Simulation summary

vanadium nitride (VN) (space group No. 187), vacancy-mediated migration of Mo, on the V sublattice, in a pair with one V vacancy; optB86b-vdW on r2SCAN geometries (remark: not checked against measurements; activation energies built on it missed their lab check); migration barrier (along [001]) 3.06 eV; upper bound on the migration barrier (in all three dimensions) 3.76 eV; top of the highest hop in which the guest moves (above the lowest guest-vacancy pair) 3.06 eV